First-principles data

| Formula | Space group | Case | Method | Lowest zone-center optical phonon frequency (negative if imaginary) [cm⁻¹] |
|---|---|---|---|---|
| B₄PAs₂Sb | R3m | +0.5% (112̄0) biaxial strain | HSE06 | 95.63 |